Computed values

[r2SCAN+rVV10] monoclinic SnPbGe2Se4 [Pm, #6], neutral vacancy on the lead sublattice, 32-atom supercell, referenced to the pure elements (remark: doubtful: it includes the strain energy of another functional's geometry): energy of formation = 3.16 eV
[PET-OMAD-S (machine-learned potential)] tetragonal SrPd2Ge2 [I4/mmm, #139], neutral antisite palladium on the germanium sublattice, 25-atom supercell, referenced to the pure elements: energy of formation = 0.65 eV